PBE+U run on CoF6LiMn (P321) finished: formation energy from the elements = -2.7 eV atom⁻¹
WC run on NiAs-type PtSn, ε_[11-20] = +2%, uniaxial (remark: doubtful: it includes the strain energy of another functional's geometry) finished: energy difference ΔE with respect to the unstrained lattice = 3.829 meV/atom
DFT (PBEsol) run on GeSi (Cm), -3% equibiaxial strain in (010) finished: cell parameter a = 19.80 Å, unit-cell parameter b = 4.005 Å, unit-cell parameter c = 6.599 Å, calculated density = 4.068 g/cm³, mean nearest-neighbour (NN) spacing = 2.352 Å, minimum first-shell distance around Si = 2.318 Å
DFT (PBEsol) run on Ga2InP3 (P3m1), +0.5% equibiaxial strain in (0001) (remark: doubtful) finished: mean high-frequency relative permittivity = 11.24, isotropically averaged refractive index n(λ → ∞) = 3.353
DFT (PBEsol) run on Ca2GeN4Ti (I-4), ε_[100] = -1%, uniaxial finished: atomic volume = 14 Å3/atom
DFT (PBE) run on indium oxide (In2O3) (C2/m) finished: calculated density = 6.693 g/cm³, mean nearest-neighbour (NN) spacing = 2.111 Å, cell parameter a = 12.33 Å, unit-cell parameter b = 3.364 Å, unit-cell parameter c = 6.917 Å, lattice angle β of the conventional cell = 106.2 deg; vs expt.: In2O3 (cubic, Ia-3): density 7.18 g/cm³ (298 K)
DFT-LDA run on CdNSbSi (P3m1), at 1 GPa finished: atomic volume = 20 Å3/atom
rVV10 run on N2WZr (P-6) finished: computed band gap = 0.0 eV
DFT (PBEsol) run on Al2AsN (Cm), -1% equibiaxial strain in (010) finished: atomic volume = 15 Å3/atom
DFT-LDA run on molybdenum (Mo) finished: density of states within about 0.2 eV of the Fermi energy = 0.623 states/eV per atom, mean magnitude of the group velocity on the Fermi surface = 8.045 10⁵ m/s
rev-vdW-DF2 run on FeNiSe2 (P-4m2) (remark: not the ground state) finished: calculated density = 6.304 g/cm³, mean nearest-neighbour (NN) spacing = 2.342 Å, cell parameter a = 3.638 Å, unit-cell parameter c = 5.424 Å, average nearest-neighbor distance at the 8-coordinate Ni site = 2.457 Å
SevenNet-0 (machine-learned potential) run on Gd2N3Ti (Immm) finished: wavenumber of the lowest-lying optical phonon at the Brillouin zone centre (negative if imaginary) = -277.5 cm⁻¹
GFN1-xTB (tight binding) run on Ga6N8SiZn (P-42m) finished: atomic volume = 13 Å3/atom
EAM (force field) run on Fe2Pt3Ni3 (Cmmm), -1.5% uniaxial strain along [010] finished: energy difference ΔE with respect to the unstrained lattice = 0.702 meV/atom, σ (uniaxial, tension positive) = -1.186 GPa
DFT (PBE) run on GePbSSe (R3m) (remark: without LO-TO splitting) finished: highest Γ-point phonon frequency = 199 cm⁻¹
DFT-LDA run on tetragonal lead titanate, -1% equibiaxial strain in (001) finished: energy difference ΔE with respect to the unstrained lattice = 1.493 meV/atom, ⟨σ_∥⟩ (tension positive) = -1.810 GPa